Compound	Space group	Case	Method	Result
W2SSe3	-	sheet, +1.6% uniaxial strain in its plane, at right angles to a shortest lattice vector, other dimensions held	PBEsol	hole effective mass (harmonic mean over directions) 0.430 m0; energy relative to the unstrained structure 2.947 meV/atom; uniaxial membrane stress (negative in compression) 2.046 N/m
Mo2Se3Te	Imm2	-	LDA	hole effective mass (harmonic mean over directions) 1.134 m0